HfPS [Immm], temperature: 300 by Boltzmann equation in the hybrid HSE06 => average phonon linewidth as a percentage of frequency at 300 K from a BTE calculation at the HSE06 level 0.64 %, relative coherence contribution to the lattice thermal conductivity at 300 K (BTE, HSE06) 0.64 %